r²SCAN gives an O atom (bonded to 1 In and 3 Ga; 3.65 Å from the defect) at interstitial H (charge -1; as a hydroxyl; nearest metals Ga at 2.6 Å, In at 2.7 Å, Ga at 2.8 Å, Ga at 2.9 Å and Ga at 3.2 Å) in amorphous oxide of In and Ga in the atomic ratio 1:5 (remark: such values missed their lab check; a learned potential made the glass; metals trap two of the electrons, and in HSE06 such forms are almost never as stable as charge +1; includes a lasting rearrangement of the glass) a quadrupole coupling C_Q of ¹⁷O of 0.89 MHz and a field-gradient asymmetry η of 0.42.

rev-vdW-DF2 predicts that the reaction Ta((CH3)3CN)(N(CH3)2)* → Ta(N(CH3)2)* + (CH3)3CN* on Al-terminated Al3Ta(110) precovered with 17.2 Al per nm² (1.4 nm² cell) (remark: this method missed its lab check on clean surfaces' barriers; the surface itself rearranges; the barrier may be too high, as the path starts above the reactants' lowest state; the saddle has no imaginary mode on a rigid slab; a lower path, on which other bonds change too, may exist) has an activation barrier from the adsorbed reactant of 0.81 eV.